Computed values

Within HSE06, a 2D form of HfZrS₆ (remark: doubtful: it includes the strain energy of another functional's geometry) is found to have an energy of mixing from ZrS3 and HfS3 as such sheets of 1.326 meV/atom.